DFT results

1. 3C-SiC in F4̄3m, No. 216, vacancy-assisted diffusion of substitutional As on Si sites, path: the lowest for long-range travel, charge 0: PBEsol (remark: a rival form or path lies close; not checked against measurements) pressure derivative of the migration barrier, dE_m/dP 8.7 Å3, lowest slope of migration energy vs. tensile biaxial strain in the (001) plane among hop orientations -264 meV/%, strain derivative of the migration barrier for biaxial strain in the (001) plane (tensile positive), maximum over orientations 46 meV/%, minimum strain derivative of the migration barrier over orientations, uniaxial stress along [110] (tensile strain positive) -148 meV/%, highest change in migration barrier per unit tensile strain over all orientations, uniaxial stress along [110] 113 meV/%
2. Cu2O in Pn-3m, Pd migration by the interstitial mechanism, path: the lowest for long-range travel, charge 0: DD-r2SCAN (remark: a rival form or path lies close; not checked against measurements) pressure derivative of the migration barrier, dE_m/dP -2.5 Å3, lowest slope of migration energy vs. tensile biaxial strain in the (001) plane among hop orientations -53 meV/%, strain derivative of the migration barrier for biaxial strain in the (001) plane (tensile positive), maximum over orientations 36 meV/%, minimum strain derivative of the migration barrier over orientations, uniaxial stress along [110] (tensile strain positive) -66 meV/%, highest change in migration barrier per unit tensile strain over all orientations, uniaxial stress along [110] 37 meV/%
3. m-ZrO₂, interstitial Sb diffusion, path: the lowest for long-range travel within one plane, charge -1: r2SCAN (remark: a rival form or path lies close; not checked against measurements) pressure derivative of the migration barrier, dE_m/dP 1.7 Å3, dE_m/dε for in-plane biaxial strain, (001) plane (ε > 0 in tension) -199 meV/%, strain coefficient of the migration energy under uniaxial tension along [100] 53 meV/%
4. cubic Sc₂O₃ in Ia3̄, No. 206, vacancy-assisted diffusion of substitutional Ti on Sc sites, path: the lowest for long-range travel, charge -2: r2SCAN (remark: a rival form or path lies close; not checked against measurements) pressure derivative of the migration barrier, dE_m/dP 5.4 Å3, lowest slope of migration energy vs. tensile biaxial strain in the (001) plane among hop orientations -268 meV/%, strain derivative of the migration barrier for biaxial strain in the (001) plane (tensile positive), maximum over orientations 45 meV/%, minimum strain derivative of the migration barrier over orientations, uniaxial stress along [110] (tensile strain positive) -161 meV/%, highest change in migration barrier per unit tensile strain over all orientations, uniaxial stress along [110] 50 meV/%